Calculations on tetragonal NbAg<sub>4</sub> (space group I4/m, tetragonal) with GGA-PBEsol yield a θ<sub>D</sub> from the mean sound velocity of 250.0 K.
Calculations on rhombohedral LaBiAl<sub>2</sub>O<sub>6</sub> (space group R3, rhombohedral) with WC (remark: doubtful) yield a hole eff. mass (directional harmonic avg.) of 2.415 mₑ.
Calculations on monoclinic Zn<sub>7</sub>SeS<sub>5</sub>Te (space group Cm, monoclinic) with Stillinger-Weber (force field) yield a v<sub>t</sub> (polycrystal) of 2.680 km/s and a θ<sub>D</sub> from the mean sound velocity of 320.9 K.
With SevenNet-l3i5 (machine-learned potential), we obtain for tetragonal Ti<sub>4</sub>CoAg (space group P4/mmm, tetragonal) an elastic stiffness constant C<sub>44</sub> of 48.80 GPa, an isotropic Poisson ratio (VRH) of 0.387, a polycrystalline P-wave velocity of 5.462 km/s, a v<sub>t</sub> (polycrystal) of 2.344 km/s and a θ<sub>D</sub> from the mean sound velocity of 313.7 K.
With PET-OMat-S (machine-learned potential), we obtain for cubic TiRu<sub>6</sub>Rh (space group Fm-3m, cubic) (remark: without LO-TO splitting) a maximum zone-center phonon frequency (no LO-TO splitting) of 225 cm^-1.
Calculations on LiScRhAs (space group F-43m) with PET-MAD-S 1.6 (machine-learned potential) yield a softest optical mode frequency at q = 0 (negative if unstable) of 139.0 cm^-1.
Calculations on isoferroplatinum (FePt<sub>3</sub>) (-1.5% uniaxial strain along [110]) with mBEEF (remark: not the ground state) yield a magnetization M of 1.10 μ_B/atom. In experiments on unstrained FePt3 (disordered fcc, Fm-3m), the saturation moment per atom is 1 μB (disordered by cold working, low temperature).
With PET-MAD-S 1.6 (machine-learned potential), we obtain for monoclinic Tl<sub>2</sub>PdHgCl<sub>6</sub> (space group C2/m, monoclinic) (+3% shear strain between [001] and [010]) an energy relative to the unstrained structure of 0.587 meV per atom and a stress in shear of 0.212 GPa.